Computed values

[r2SCAN+rVV10] F-43m InP(100) on Pnma NdScO3(101), fit 2: work of separation per unit area = 1.38 J m⁻², shortest interfacial contact distance = 2.18 Å, interface dipole barrier = 1.65 eV